Calculated properties

At the r2SCAN level, CrPt6In in P4/mmm shows a N(E_F) including spin-orbit coupling of 1.10 per eV per atom.
At the r2SCAN level, AgB3O5 in Pna2_1 shows a bulk modulus of 112 GPa.